DFT results

## tetragonal Pt8Zn (I4/mmm, No. 139)
r2SCAN meta-GGA results
bulk modulus B0: 257 GPa

## Ni2SnTe3 (P21)
r2SCAN meta-GGA results
bulk modulus B0: 83 GPa

## monoclinic Mg4Zr4Ta2Mo6In2C9 (C2/m, No. 12)
r2SCAN meta-GGA results
bulk modulus B0: 145 GPa

## Bi8As16O35 (P1)
r²SCAN+rVV10 results
bulk modulus B0: 29 GPa

## rhombohedral Y2SnSb (R-3m, No. 166)
r2SCAN meta-GGA results
bulk modulus B0: 60 GPa

## cubic CaAg6O8 (Pm-3, No. 200)
r2SCAN meta-GGA results
bulk modulus B0: 133 GPa

## monoclinic NiV2O6 (C2/m, No. 12)
r²SCAN+U results
bulk modulus B0: 64 GPa

## FeNi2 (I4/mmm)
r2SCAN meta-GGA results
bulk modulus B0: 204 GPa

## monoclinic La2AlVO6 (C2/m, No. 12)
r²SCAN+U results
bulk modulus B0: 191 GPa

## NaBiO3 (R3c)
r2SCAN meta-GGA results
bulk modulus B0: 108 GPa

## triclinic Li4Mo3S5 (P-1, No. 2)
r2SCAN meta-GGA results
bulk modulus B0: 54 GPa

## tetragonal Ir2InGa (P4/mmm, No. 123)
r2SCAN meta-GGA results
bulk modulus B0: 218 GPa

## Y5Tl2B8 (R-3m)
r²SCAN+rVV10 results
bulk modulus B0: 122 GPa

## Hf3TaC4 (R-3m)
r2SCAN meta-GGA results
bulk modulus B0: 269 GPa

## trigonal Tl2WO6 (P321, No. 150)
r²SCAN+rVV10 results
bulk modulus B0: 139 GPa

## trigonal GaTi4Se8Cl3 (P3m1, No. 156)
r²SCAN+rVV10 results
bulk modulus B0: 27 GPa

## trigonal Ti5C4O2 (P-3m1, No. 164)
r2SCAN meta-GGA results
bulk modulus B0: 116 GPa

## trigonal Ti30W7N39 (P-31m, No. 162)
r2SCAN meta-GGA results
bulk modulus B0: 294 GPa

## K2Au3Si4O8 (P6/mmm)
r2SCAN meta-GGA results
bulk modulus B0: 41 GPa

## orthorhombic ReRu2Ir (Cmcm, No. 63)
r2SCAN meta-GGA results
bulk modulus B0: 373 GPa

## trigonal RbY21Ni14Si14Cl14 (P-3, No. 147)
r²SCAN+rVV10 results
bulk modulus B0: 28 GPa

## tetragonal Ba2Th2ScSb3S2 (I4/mmm, No. 139)
r²SCAN+rVV10 results
bulk modulus B0: 65 GPa

## triclinic NiSc3O6 (P-1, No. 2)
r2SCAN meta-GGA results
bulk modulus B0: 182 GPa

## tetragonal Co4Ni5 (I4/mmm, No. 139)
r2SCAN meta-GGA results
bulk modulus B0: 220 GPa

## PdO2 (Pnnm)
r²SCAN+rVV10 results
bulk modulus B0: 122 GPa

## triclinic V5O9 (P-1, No. 2)
r2SCAN meta-GGA results
bulk modulus B0: 123 GPa

## trigonal CH (P-3m1, No. 164)
r²SCAN+rVV10 results
bulk modulus B0: 82 GPa

## tetragonal Ti8AlSi3 (P422, No. 89)
r2SCAN meta-GGA results
bulk modulus B0: 140 GPa

## rhombohedral KHf12B16Bi7 (R3m, No. 160)
r²SCAN+rVV10 results
bulk modulus B0: 63 GPa

## rhombohedral Mg7Hg6MoTe13I (R3, No. 146)
r²SCAN+rVV10 results
bulk modulus B0: 37 GPa

## tetragonal HgZnTe2 (I-42d, No. 122)
r²SCAN+rVV10 results
bulk modulus B0: 48 GPa

## monoclinic K2MnPt9Si5 (C2, No. 5)
DFT (PBEsol) results
bulk modulus B0: 116 GPa